Task: estimate the HSE06 on r²SCAN geometries result for an In atom (with a share of the trapped electrons; neighbours O at 2.14, 2.14, 2.15 and 2.16 Å; nearest metal In at 3.13 Å; 1.84 Å from the defect) at an O vacancy (charge 0; the missing O was bonded to 3 In; nearest metals In at 1.8 Å, In at 2.3 Å, In at 2.3 Å, In at 3.1 Å and In at 3.6 Å) in a-InGaZnO (In:Ga:Zn = 10:1:1) (remark: such values missed their lab check, which had only other elements; a learned potential made the glass; it may ionize in a larger cell).
Answer: quadrupole coupling C_Q of ¹¹⁵In 247 MHz and field-gradient asymmetry η 0.64

Task: estimate the r²SCAN with HSE06 band edges result for a Ti dopant on a Si site in β-trisilicon tetranitride (remark: such peaks were too low in GaN; this method missed its lab check on levels).
Answer: emission peak if radiative (hole capture at charge -1) 3.15 eV

Q: What does rev-vdW-DF2 give for the elementary step PH3* + * → PH2* + H* on Ru(0001) (remark: this method missed its lab check; the saddle is mainly another motion than the bond's breaking)?
A: The activation barrier from the adsorbed reactant is 0.06 eV and the energy of the transition state relative to the gas-phase reactant is -1.58 eV.

Q: What does B2GP-PLYP-D3(BJ)//ωB97X-D3(BJ) give for the gas-phase dipolar dissociation TiCl3(OSiH3) + e⁻ → TiCl3⁻ + SiH3O⁺ (rearranged) + e⁻ (remark: not checked against measurements)?
A: The thermochemical threshold energy at 0 K is 9.09 eV.

Task: estimate the ωB97X-D3(BJ) result for gaseous TaCl4 (name: tantalum tetrachloride).
Answer: Ta-Cl distance (center to ligand) 2.276 Å, smallest Cl-Ta-Cl angle 103 degrees and largest Cl-Ta-Cl angle 123 degrees

Q: What does CCSD(T)//ωB97X-D3(BJ) give for the reaction GeHF2(g) + e⁻ → GeHF⁻(g) + F(g) (remark: not checked against measurements)?
A: The thermochemical threshold energy at 0 K is 2.91 eV.

Q: What does r²SCAN+rVV10 give for the reaction Zr(NMe2)4 → Zr(NMe2)3* + NMe2* (Zr(NMe2)4 = tetrakis(dimethylamido)zirconium) at a full inhibitor layer of acetic acid (bound by AcOH → C2H3O2* + ½ H2; 6.7 per nm²), less one molecule per cell, on bare Cu(111) surface (1.48 nm² surface unit cell) (remark: the inhibitors move aside, over an unknown barrier)?
A: The reacting Zr-N distance at the transition state is 3.16 Å, the reacting Zr-Cu distance at the transition state is 5.13 Å and the reacting N-Cu distance at the transition state is 1.95 Å.

Q: What does transition-state theory on HSE06-D3(BJ)//r²SCAN+rVV10 give for the reaction GeH4(g) + Cl* → H* + GeH3Cl(g) (exchange with a surface group; the two bonds swap partners) at a surface Si atom that is rebonded to a step on Cl-terminated Si(001)-(2×1) stepped surface whose SB step edges are rebonded (surface cell area 4.73 nm²) (remark: not checked against measurements)?
A: The log10 of the rate of crossing the barrier in s⁻¹ (from the gas at 1 Torr, per free site, 400 °C) is -7.5, the log10 of the rate of crossing the barrier in s⁻¹ (from the gas at 1 Torr, per free site, 600 °C) is -5.1, the log10 of the rate of crossing the barrier in s⁻¹ (from the gas at 1 Torr, per free site, 800 °C) is -3.5, the log10 of the rate of crossing the barrier in s⁻¹ (from the gas at 1 Torr, per free site, 1000 °C) is -2.4, the log10 of the rate constant of crossing the barrier in s⁻¹ (from the adsorbed state, 400 °C) is -0.2 and the log10 of the rate constant of crossing the barrier in s⁻¹ (from the adsorbed state, 600 °C) is 2.6.

Task: estimate the RPBE on rescaled r²SCAN geometries result for an additional B atom in a-MoN (in one cell, at the most stable site, with nearby atoms N 1.45, N 1.46, N 1.47, Mo 2.47, Mo 2.47, Mo 2.48 Å away, without zero-point energy) (remark: not checked against measurements; a learned potential made the glass).
Answer: solution energy at the most stable site (per atom, from α-rhombohedral B) 0.07 eV

Q: What does hybrid DFT (HSE06) give for B on Si's site in HfSiO4 in I41/amd (charge 0, spin 1/2, about Cs symmetry, nucleus: O with 1 B at 1.45 Å and 2 Hf at 2.14 to 2.22 Å, 2.5 Å from the atom with the most spin, mean of 2 alike)?
A: The principal ¹⁷O hyperfine value (smallest in size) is 3.79 MHz, the principal ¹⁷O hyperfine value (middle in size) is 4.03 MHz, the principal ¹⁷O hyperfine value (largest in size) is -19.7 MHz and the core-polarization part of the isotropic ¹⁷O hyperfine coupling is 6.39 MHz.

Q: What does hybrid DFT (HSE06) give for interstitial H in amorphous In-Ga-Zn oxide (In:Ga:Zn = 2:1:3) (mean over sites) (remark: a learned potential made the glass; not checked against measurements; the RPA puts such levels lower in energy)?
A: The transition level below conduction band (+1/-1, counting only the hydride at -1) is -1.01 eV.

Task: estimate the scalar-relativistic r²SCAN result for an isolated neutral Mg–Ru atom pair (in the lowest electronic state located).
Answer: highest occupied orbital energy (0.2 Å apart) -3.65 eV, highest occupied orbital energy (0.25 Å apart) -3.51 eV, highest occupied orbital energy (0.3 Å apart) -3.42 eV, highest occupied orbital energy (0.35 Å apart) -3.66 eV, highest occupied orbital energy (0.4 Å apart) -3.77 eV and highest occupied orbital energy (0.45 Å apart) -5.45 eV